Within HISS, a-InGaZnO4 (cooled at 270 K/ps) with interstitial O (at a site where it rests at charge 0 as a peroxide ion, with O bonded to Ga at 2.10 Å, In at 2.19 Å, Ga at 2.28 Å, and O bonded to In at 2.22 Å, In at 2.24 Å) (remark: a learned potential made the glass; not checked against measurements, and a related check on crystals missed; a single hole may be bound too weakly; one site in one model; includes a lasting rearrangement of the glass) is found to have a transition level below conduction band (0/-1) of 1.26 eV, a transition level below conduction band (-1/-2) of 1.80 eV, a transition level above valence band (0/-1) of 2.24 eV and a transition level above valence band (-1/-2) of 1.70 eV.

an unsupported 6-cation-layer (100) slab cleaved from ferroelectric o-HfO2 (Pca21) (polarization axis c, lattice free to relax in plane, areas based on the as-cleaved geometry, adsorbate-free) was studied in r2SCAN on r2SCAN+rVV10 geometries (remark: not checked against measurements; the film left that phase as it relaxed, and what it became depends on the search), where its excess energy per surface area (mean of both faces, relative to the crystal) equals 1.264 J/m², its energy relative to the bulk monoclinic (P21/c) phase equals 393.9 meV per cation and its magnitude of the difference between its faces' vacuum levels equals 0.00 eV.

Within a collision-limit estimate on CCSD(T)//PBE0-D3(BJ), the gas-phase reaction Ti(SiH3)4 → Ti(SiH3)3 + SiH3 (remark: not checked against measurements; a species has a lower, rearranged form) is found to have a log10 of an upper bound on the high-pressure rate constant in s⁻¹ (200 °C) of -1.0, a log10 of an upper bound on the high-pressure rate constant in s⁻¹ (300 °C) of 2.4 and a log10 of an upper bound on the high-pressure rate constant in s⁻¹ (400 °C) of 4.8.

The reaction O-H* + InEt3 → O-InEt2* + C2H6 (first ligand exchange) on hydroxylated wurtzite ZnO(0001), OH_br density = 5.6 nm⁻² (br = bridging) (1.08 nm² surface cell) was studied in rev-vdW-DF2//r2SCAN+rVV10 (remark: r2SCAN+rVV10 missed its lab check on barriers; the polar slab has an unscreened field), where its activation barrier (from an intermediate) equals 0.80 eV, its transition-state energy (relative to the separated reactants) equals -1.07 eV and its reverse barrier (from the adsorbed products) equals 1.15 eV.

Within r2SCAN, cleavage through a sheet of interstitial H in the (01-12) plane of Al2O3 (space group R-3c) (corundum-type structure, 8.2 H per nm² or 2 per primitive cell of the plane, neutral cell, cut between atomic planes 1.35 Å apart, with O outermost on both sides) (remark: on a k-mesh that may miss the band edges) is found to have a computed band gap (at a rigid opening of 2.2 Å) of 3.43 eV.

A recoiling Si atom in SiO2 (α-quartz structure, bonded to 4 O, 180-atom cell at 0 K, kicked about 3° off the line of one of its bonds, towards that neighbour, 3° from pointing at a bonded neighbour, 109° from the c axis, on a line that passes 0.1 Å from the O atom 1.6 Å ahead, one trajectory after a recoil of 29.7 eV) was studied in PBEsol on r2SCAN geometries (remark: not checked against measurements), where its potential energy over the perfect crystal's (at the trajectory's highest frame) equals 19.51 eV.

Within a collision-limit estimate on r2SCAN-D4//PBE0-D3(BJ), the gas-phase reaction ReCl4 → ReCl3 + Cl (remark: not checked against measurements; a ground state's spin is unsure) is found to have a log10 of an upper bound on the high-pressure rate constant in s⁻¹ (200 °C) of -19.4, a log10 of an upper bound on the high-pressure rate constant in s⁻¹ (300 °C) of -13.1 and a log10 of an upper bound on the high-pressure rate constant in s⁻¹ (400 °C) of -8.6.

the breaking of the Si-O bond in a cluster model of SiO2, Si(OH)3-OSi(OH)3, on reaction with OH⁻ in the aqueous phase (no further explicit waters, etchant at 1 mol/L, associative path) was studied in B3LYP-D4/C-PCM (remark: this method missed its lab check; with so few waters the separated reactants lie too high, so the etchant seems too reactive), where its Gibbs energy rise at 25 °C (between the two points that set ωB97M-V's barrier) equals 52.3 kJ/mol.

the saddle point for the gas-phase BCl3 + CH3OH → BCl2OCH3 + HCl protonolysis reaction (on the singlet surface) was studied in ωB97X-D3(BJ), where its magnitude of the imaginary frequency equals 1060 cm-1 and its total Hirshfeld charge on the first reactant's atoms equals -0.20 e.

Within transition-state theory on ωB97M(2)//PBE0-D3(BJ) with Lindemann falloff, the gas-phase reaction cyclo[C(CH2CH3)(SiCl3)CHCHCHCH] → cyclo[C(CHCH3)CHCHCHCH] + SiHCl3 (remark: the same calculation in ωB97M-V missed its lab check on main-group rates) is found to have a log10 of the rate constant in s⁻¹ (300 °C, in 100 Pa of N2) of -16.0.

Within HSE06+D3(BJ), interstitial hydrogen close to the interface of a-HfO2 on 1L MoS2 (0.3 Å into the monolayer MoS2 from interface 1, bonded to 1 O at charge +1, bonded to 1 Hf at charge -1) (remark: one site in one model; shallow levels aren't counted) is found to have a stable charge across the gap of monolayer MoS2 of 1 e.

Within PW6B95-D3(BJ)//ωB97X-D3(BJ), the reactant complex of the gas-phase reaction Si(CH3)3(NHSi(CH3)3) + Si(NH2)4 → Si(CH3)3(NH2) + Si(CH3)3(NHSi(NH2)3) (singlet; second reactant: a molecular model of an amino group; surface modeled: silicon nitride) (remark: not checked against measurements) is found to have an enthalpy at 298 K relative to the separated reactants of -26.4 kJ/mol.

the gas-phase reaction AuMe(OH2) → AuMe + H2O was studied in a collision-limit estimate on r2SCAN-D4//PBE0-D3(BJ) (remark: not checked against measurements), where its log10 of an upper bound on the high-pressure rate constant in s⁻¹ (200 °C) equals 8.2, its log10 of an upper bound on the high-pressure rate constant in s⁻¹ (300 °C) equals 9.5 and its log10 of an upper bound on the high-pressure rate constant in s⁻¹ (400 °C) equals 10.4.

Within optB88-vdW//rev-vdW-DF2, the Mo(NH)F4(ad) → Mo(HF)NF3(ad) step on the Mo/N termination of β-Mo2N(001) (remark: this method puts whole depositions too far uphill) is found to have a reaction energy (each species adsorbed separately) of 1.14 eV.

Within r2SCAN+rVV10//rev-vdW-DF2, dissociation of adsorbed SiFI2 into adsorbed SiFI and an adsorbed I atom on Ni-terminated δ-Ni2Si(100) (axes b < a < c) (remark: not checked against measurements; an adsorbate has partly split) is found to have a reaction energy (each species adsorbed separately) of -0.72 eV.

the gas-phase dissociative ionization e⁻ + MeSH → CH3 + SH⁺ + 2 e⁻ (parent molecule: methanethiol) was studied in r2SCAN-D4//ωB97X-D3(BJ) (remark: not checked against measurements), where its thermochemical threshold energy at 0 K equals 13.29 eV.

the reaction CH3CH2CH2C* → CH3CH2CHC* + H* on θ-CuAl2(001) was studied in non-spin-polarized r2SCAN+rVV10//rev-vdW-DF2 in VASP (remark: the same calculation in rev-vdW-DF2 missed its lab check; these minima needn't be the lowest), where its forward barrier from the local minimum just before the transition state equals 1.236 eV and its reverse barrier from the local minimum just after the transition state equals 0.567 eV.

Co single atom on pristine 1T-phase ZrS2 monolayer, free-standing (at its adsorption site) was studied in r2SCAN+rVV10, where its Bader charge of Co equals 0.62 e, its shortest Co-S distance equals 2.21 Å and its shortest Co-Zr distance equals 2.93 Å.

wurtzite GaN with Sc on an Ga site paired with a vacant N site at the 180° domain wall on (21-30) (IDB*-type boundary kinked every 2½ cells, advancing by displacement of its kinks, defect in the +1 charge state occupying (0.333, 0.667, 0) and (-0.333, 0.333, 0) of the non-polar parent structure's cell, 87 Å² of wall per defect) was studied in HSE06 on r2SCAN+rVV10 geometries (remark: not checked against measurements; uncorrected for its images' field, which can attract the wall), where its highest overall climb for the wall to pass the defect (easier direction) equals 1.584 eV and its highest overall climb for the wall to pass the defect (harder direction) equals 1.589 eV.

Within PBEsol, coherently strained Nb on Al(100) (remark: the same calculation in r2SCAN+rVV10 missed its lab check on wetting) is found to have an energy per atom to add monolayer 1 from the unstrained bulk metal (negative if it wets) of 0.55 eV, an energy per atom to add monolayer 2 from the unstrained bulk metal of 0.11 eV, an energy per atom to add monolayer 3 from the unstrained bulk metal of 0.16 eV, a change in surface energy from the first monolayer, against the bulk metal of 1.10 J/m² and an energy per atom to bury the first monolayer under the substrate's top layer of -0.90 eV.

the gas-phase dissociative ionization e⁻ + MoCl3(OMe) → MoCl2(OMe)⁺ + Cl + 2 e⁻ was studied in ωB97M-V//ωB97X-D3(BJ) (remark: not checked against measurements), where its thermochemical threshold energy at 0 K equals 11.39 eV.

Within ωB97X-D3(BJ), gaseous InI2 (name: indium diiodide) is found to have a zero-point energy of 0.029 eV.

The reaction C2H5S* → C2H4 + SH* at a full inhibitor layer of diethyl sulfide (bound by Et2S → C2H5S* + C2H5*; 2.7 per nm²) on bare W(110) (1.48 nm² cell) was studied in transition-state theory on r2SCAN+rVV10 (remark: this method missed its lab check on layers' densities and losses; a higher saddle may lie on the way; the loss may only thin the layer; with estimated vibrations), where its log10 of the net rate per site in s⁻¹, ignoring competing reactions (150 °C) equals -3.2, its log10 of the net rate per site in s⁻¹, ignoring competing reactions (250 °C) equals 0.0, its log10 of the net rate per site in s⁻¹, ignoring competing reactions (350 °C) equals 2.2 and its log10 of the net rate per site in s⁻¹, ignoring competing reactions (450 °C) equals 3.7.

Within PBEsol, a 3-atom Cu cluster on Ru(0001), with a quarter layer of O in hcp hollows (2×2) (unreacted with the surface) (remark: the same calculation in r2SCAN+rVV10 missed its lab check) is found to have an energy of the heaped or upright form less the flat-lying form of 1.23 eV.